Within PBEsol, WTiSi2 (Pmn2_1) is found to have a density of states N(E) averaged over approximately E_F ± 0.2 eV of 0.487 states/eV per atom.
Within r²SCAN, ordered Sn0.5Ge0.5Pb3 (Pmm2) (at 1.5 GPa) is found to have a density of states N(E) averaged over approximately E_F ± 0.2 eV of 0.233 states/eV per atom.
HfIr5Al4 (P4/mmm) (uniaxially strained by +1.5% along [001]) was studied in mBEEF, where its density of states N(E) averaged over approximately E_F ± 0.2 eV equals 0.189 states/eV per atom, its strain energy equals 2.648 meV atom⁻¹ and its uniaxial stress (tension positive) equals 4.216 GPa.
Within MS-PBEl, Au4Ga3Bi3 (P3m1) (biaxially strained by -0.5% in the (0001) plane) is found to have a density of states N(E) averaged over approximately E_F ± 0.2 eV of 0.408 states/eV per atom.
Cd6Au (R-3) was studied in PBEsol+SOC, where its density of states N(E) averaged over approximately E_F ± 0.2 eV equals 0.298 states/eV per atom.
Within v2-sregTM, VTaSiC3 (P3m1) is found to have a density of states N(E) averaged over approximately E_F ± 0.2 eV of 0.465 states/eV per atom.
Within BLYP, Ni2P (I4/mcm) is found to have a density of states N(E) averaged over approximately E_F ± 0.2 eV of 0.597 states/eV per atom.
ScPdSn (P-62m) (+2% [0001] uniaxial strain, lateral dimensions fixed) was studied in LAK, where its density of states N(E) averaged over approximately E_F ± 0.2 eV equals 0.316 states/eV per atom.
Within r²SCAN, CrB-type ZrSi (+2.25% [100] uniaxial strain, lateral dimensions fixed) is found to have a density of states N(E) averaged over approximately E_F ± 0.2 eV of 0.262 states/eV per atom, an average band velocity magnitude at E_F of 4.776 10⁵ m/s, a strain energy of 6.370 meV atom⁻¹ and a uniaxial stress (tension positive) of 5.045 GPa.
RhCo7 (Fm-3m) was studied in LDA, where its density of states N(E) averaged over approximately E_F ± 0.2 eV equals 1.560 states/eV per atom, its near-E_F spin polarization equals -21.83 % and its largest single-site spin moment (m_max) equals 1.599 μ_B.
Within PBEsol, BaNa6As (R-3m) (in the BaNa6Sb lattice) is found to have a density of states N(E) averaged over approximately E_F ± 0.2 eV of 0.523 states/eV per atom.
V3Re2Al (P4/mmm) was studied in PBEsol, where its density of states N(E) averaged over approximately E_F ± 0.2 eV equals 0.905 states/eV per atom, its near-E_F spin polarization equals 20.84 %, its isotropic shear modulus μ (Hill approximation) equals 113.0 GPa, its modulus of elasticity (Hill average) equals 290.9 GPa, its second-order elastic constant C11 equals 405.0 GPa and its second-order elastic constant C12 equals 149.6 GPa.